Calculated properties

PBEsol on HSE06 geometries predicts that sulfur at a substitutional site in carbon (C) [Fd-3m, cubic] (charge +1, spin 1/2, about C3v symmetry, nucleus: C with 4 C at 1.54 to 1.56 Å, 2.94 Å from the atom with the most spin, mean of 3 alike) has a carbon-13 contact hyperfine coupling of 33.8 MHz, an axial component b of the carbon-13 hyperfine tensor (A∥ = a + 2b) of 0.90 MHz and an integrated spin magnetization in the atom's Voronoi volume of 0.009 electrons.
PBEsol on HSE06 geometries gives substitutional sulfur on the carbon site paired with a nitrogen interstitial in 4H-silicon carbide (4H polytype, charge 0, spin 1/2, on the hexagonal site of C, about C1 symmetry, nucleus: C with 4 Si at 1.88 to 1.89 Å, 3.58 Å from the atom with the most spin) (remark: this charge is never the stable one) a carbon-13 contact hyperfine coupling of 33.4 MHz, an axial component b of the carbon-13 hyperfine tensor (A∥ = a + 2b) of 0.14 MHz and an integrated spin magnetization in the atom's Voronoi volume of 0.006 electrons.